- an N dangling bond (backed by two Si) near the interface of Si4O5N2 on Si(001), 4.6 Å into the amorphous Si4O5N2 from interface 2, total charge 0, reaction: N-H + H′2 → N-H′ + HH′: HSE06 + transition-state theory with a kT/h prefactor (remark: one path at one site in one model; the reactants have a lower arrangement; not checked against measurements) log10 of the zero-point-corrected forward rate per second (at 125 °C) -25.8, log10 of the zero-point-corrected forward rate per second (at 400 °C) -9.7
- oxygen vacancy near the a-HfO₂/a-InGa₃Zn₂O₈ interface, 2.6 Å into the amorphous InGa3Zn2O8 from interface 2, total charge 0, reaction: the O vacancy + H2 → 2 H on its cations: HSE06 + transition-state theory with a kT/h prefactor (remark: one path at one site in one model; the H2 is bound to the site; not checked against measurements) log10 of the zero-point-corrected forward rate per second (at 125 °C) 9.0, log10 of the zero-point-corrected forward rate per second (at 400 °C) 10.8, log10 of the zero-point-corrected reverse rate per second (at 125 °C) -1.4, log10 of the zero-point-corrected reverse rate per second (at 400 °C) 4.7
- oxygen vacancy near the a-HfO₂/a-InGaZnO₄ interface, 0.5 Å into the amorphous InGaZnO4 from interface 2, total charge +1, reaction: H in the O vacancy → the vacancy + H on a nearby anion: HSE06 + transition-state theory with a kT/h prefactor (remark: one path at one site in one model; not checked against measurements) log10 of the zero-point-corrected forward rate per second (at 125 °C) -5.5, log10 of the zero-point-corrected forward rate per second (at 400 °C) 2.2
- oxygen vacancy near the a-HfO₂/a-InGaZn₄O₇ interface, 6.6 Å into the amorphous InGaZn4O7 from interface 2, total charge +2, reaction: H in the O vacancy + H on a nearby anion → the vacancy + H2: r²SCAN + transition-state theory with a kT/h prefactor (remark: one path at one site in one model; not checked against measurements) log10 of the zero-point-corrected forward rate per second (at 125 °C) -6.7, log10 of the zero-point-corrected forward rate per second (at 400 °C) 1.6, log10 of the zero-point-corrected reverse rate per second (at 125 °C) 1.2, log10 of the zero-point-corrected reverse rate per second (at 400 °C) 6.2